DFT results

Within HSE, Ni6Ge2Si [No. 189] is found to have a calculated band gap of 0.00 eV. Within GGA-PBEsol, a neutral Pt-on-Al antisite defect (site 2 of 3) in Al4PdPt3Sr2 [No. 115] (30-atom supercell) is found to have a density of states within about 0.4 eV of the Fermi level of 0.466 states/eV per atom. The (001) surface of Ni2SnSb [Pmmn] (13.5 Å film) was studied in HSE, where its density of states within about 0.2 eV of the Fermi level equals 0.430 states/eV per atom. Within HSE, a Cd atom occupying an In lattice site (site 2 of 2) in In8IrO8 [No. 139] (1-in-16 replacement) is found to have a density of states within about 0.4 eV of the Fermi level of 0.193 states/eV per atom, a spin polarisation near the Fermi level of -20.22 %, a net spin moment of the cell of 0.993 μB and a largest spin moment on one atom of 0.054 μB.